| formula | system | method | remark | net areal density of Mo atoms added per cycle at 100 °C [atoms/nm²] | net areal density of Mo atoms added per cycle at 200 °C [atoms/nm²] | net areal density of Mo atoms added per cycle at 300 °C [atoms/nm²] | net areal density of Mo atoms added per cycle at 400 °C [atoms/nm²] |
|---|---|---|---|---|---|---|---|
| Mo growth on Mo(110) by thermal ALD, half-cycle A: Mo(PF3)6, half-cycle B: N2O | doses: 10 Pa for 2 s then 100 Pa for 10 s, with 5 s purges | a mean-field microkinetic model on r²SCAN+rVV10//rev-vdW-DF2 (worse than guessing on published processes) | this model missed its lab check; saturation is unsure, as dense layers rebuild the surface; no growth of Mo, with solid MoO2 favoured; that may be false, as this functional puts deposition too far uphill | 0.00 | 0.00 | 0.00 | 0.00 |